DFT-PBEsol predicts that Cd3Se3O10 (P21) (-4.5% biaxial strain in the (010) plane) has a longest distance from O to its first shell of neighbours of 1.764 Å and a strain normal to the (010) plane of 3.619 %.
DFT-PBEsol gives Ca2FeMoO6 (P21/c) (-3% biaxial strain in the (010) plane) (remark: doubtful) a longest distance from O to its first shell of neighbours of 1.943 Å and a strain normal to the (010) plane of 2.958 %.
DFT (r2SCAN) predicts that NiWO4 (P2/c) (-1.2% uniaxial strain along [001]) has a longest distance from O to its first shell of neighbours of 2.120 Å and a mean transverse strain of 0.377 %.
DFT-PBEsol gives MoNbTi2O8 (C2/m) (-1% biaxial strain in the (010) plane) a longest distance from O to its first shell of neighbours of 2.031 Å and a strain normal to the (010) plane of 1.042 %.
PBE+D3(BJ) predicts that CdSnZn2O4 (Imm2) (at 5 GPa) has a longest distance from O to its first shell of neighbours of 2.264 Å and a change in volume of -12.22 %.
DFT-PBEsol gives CdCu2O4Sn (C2/m) (+1% biaxial strain in the (001) plane) a longest distance from O to its first shell of neighbours of 2.272 Å and a strain normal to the (001) plane of -1.108 %.
DFT-PBEsol predicts that NbO8TaY2 (C2) (-2.25% biaxial strain in the (100) plane) has a longest distance from O to its first shell of neighbours of 1.943 Å and a strain normal to the (100) plane of 1.582 %.
DFT-PBEsol predicts that ordered Ge0.5Si0.5O2 (Cmmm) (-2% biaxial strain in the (001) plane) has a longest distance from O to its first shell of neighbours of 1.881 Å and a strain normal to the (001) plane of 1.272 %.
DFT-PBE predicts that GeO8Si2Sn (Pm) (-2% biaxial strain in the (010) plane) has a longest distance from O to its first shell of neighbours of 2.060 Å and a strain normal to the (010) plane of 1.356 %.
DFT-PBE predicts that GeO8SiSn2 (Cmm2) has a longest distance from O to its first shell of neighbours of 2.074 Å.
DFT-PBEsol gives BiNbO4 (Cmmm) a longest distance from O to its first shell of neighbours of 2.045 Å.
DFT-PBE predicts that brookite TiO2 (Pbca) (+3% uniaxial strain along [010]) has a longest distance from O to its first shell of neighbours of 2.107 Å and a mean transverse strain of -1.063 %.
DFT-PBEsol predicts that SiO2 (P1) (-1% biaxial strain in the (001) plane) has a longest distance from O to its first shell of neighbours of 1.644 Å and a strain normal to the (001) plane of 0.959 %.
DFT (r2SCAN) gives BaO2 (Pnma) a longest distance from O to its first shell of neighbours of 1.468 Å.
DFT-PBEsol gives K5AuO2I2 (Pbam) (at 4 GPa) a longest distance from O to its first shell of neighbours of 2.004 Å and a change in volume of -11.34 %.
DFT-PBEsol predicts that O5Ta2 (Pbam) (-2% biaxial strain in the (001) plane) has a longest distance from O to its first shell of neighbours of 2.028 Å and a strain normal to the (001) plane of -0.620 %.